According to r2SCAN+rVV10, Ba12MoZnSn3P11 (space group P1) has a largest atomic moment of 2.48 μB, a magnetisation of 0.00 T and a lead of parallel spins over the best other order of -1 meV per magnetic atom.
At the r2SCAN meta-GGA level, Fe2CoSn (space group Cmcm) shows a largest atomic moment of 2.88 μB, a magnetisation of 1.53 T, a size of the spin polarisation at Fermi level of 29 % and a lead of parallel spins over the best other order of 37 meV per magnetic atom.
At the r2SCAN meta-GGA level, GdGe₃₉SbTe₈Se₃₁ (space group P1) (remark: the magnetic order is undecided) shows a largest atomic moment of 7.01 μB, a magnetisation of 0.04 T and a lead of parallel spins over the best other order of 0.0 meV per magnetic atom.
According to r2SCAN+rVV10, GdBi₁₇Te₁₇Se₁₈S (space group Cm) (remark: the magnetic order is undecided) has a largest atomic moment of 7.01 μB, a magnetisation of 0.05 T and a lead of parallel spins over the best other order of 0.0 meV per magnetic atom.